Computed values

Compound  Space group  System  Method  Remark  Result
gaseous AlH3(CO)  -  name: carbonyltrihydridoaluminium  binary-encounter-Bethe (BEB) theory on Hartree-Fock orbitals with an ωB97M-V threshold  not checked against measurements  total electron-impact ionization cross section at 12 eV 0.394 Å²; total electron-impact ionization cross section at 15 eV 1.44 Å²; total electron-impact ionization cross section at 20 eV 3.04 Å²; total electron-impact ionization cross section at 30 eV 5.31 Å²; total electron-impact ionization cross section at 50 eV 6.83 Å²; total electron-impact ionization cross section at 70 eV 7.01 Å²
amorphous InZnO_x (In/Zn = 1/1)  -  Zn atom (bonded to 4 O; 2.59 Å from the defect) at an O vacancy holding two H (charge 0; as two H on metals; the missing O was bonded to 4 In; nearest metals In at 2.1 Å, In at 2.2 Å, In at 2.2 Å, In at 2.3 Å and Zn at 3.5 Å)  r²SCAN  not checked against measurements; a learned potential made the glass; with the core hole its sign may differ  initial-state Zn 1s binding-energy shift (relative to its element's mean in the defect-free film) -0.02 eV; initial-state Zn 1s binding-energy shift (relative to the same atom without the defect) 0.02 eV
CH2NH on Si-terminated CoSi2(111)  -  -  optB88-vdW//rev-vdW-DF2  the same calculation in rev-vdW-DF2 missed its lab check  adsorption energy (negative if bound) -1.58 eV; formation energy (against CH4(g), NH3(g) and H2(g)) 0.76 eV
HF-facilitated reaction of water with Si(SiH3)2(OH)-SiH3 (a silicon cluster model) that breaks the Si–Si bond in aqueous solution  -  3 further explicit waters, etchant at 1 mol/L, associative path  PBE0-D3(BJ)/SMD//B3LYP-D4  this method missed its lab check; the change with temperature is unreliable  log10 of the Eyring rate per bond in s⁻¹ (80 °C, 1 mol/L of etchant) -7.6
(Al + Ta)-doped rutile TiO2 (8-f.u. cell, Ti sites substituted with 1 Al and 1 Ta)  -  lowest arrangement found, (001) film at -2% biaxial strain, space group Cm, the ideal rutile cell's axes a ≤ b  PBEsol on r2SCAN+rVV10 geometries  this method missed its lab check  optical permittivity along a 6.71; optical permittivity along b 6.71; optical permittivity along c 7.49
β-Si3N4  P63/m  Cr on Si's site, net spin 2 μB at charge 0 and 3 μB at charge -1  HISS  such values missed their lab check  relaxation energy (charge 0, from the geometry of charge -1) 0.96 eV; Huang Rhys factor (charge 0, from the geometry of charge -1) 13; effective phonon energy (charge 0, along the 0/-1 configuration coordinate) 67 meV; relaxation energy (charge -1, from the geometry of charge 0) 0.98 eV; Huang Rhys factor (charge -1, from the geometry of charge 0) 13; effective phonon energy (charge -1, along the 0/-1 configuration coordinate) 65 meV
cubic diamond (carbon)  -  Mg substitutional neighboring a B substitutional, in its lowest form at each charge  HSE  -  lowest principal value of the elastic dipole (positive if it expands the crystal) (charge -1, Fermi level at the valence band top) 23.5 eV; middle principal value of the elastic dipole (positive if it expands the crystal) (charge -1, Fermi level at the valence band top) 37.6 eV; highest principal value of the elastic dipole (positive if it expands the crystal) (charge -1, Fermi level at the valence band top) 37.6 eV
PbS⁻ formation by electron attachment to gas-phase PbS2 with loss of a neutral sulfur atom  -  -  PBE0-D3(BJ)//ωB97X-D3(BJ)  not checked against measurements  thermochemical threshold energy at 0 K 0.73 eV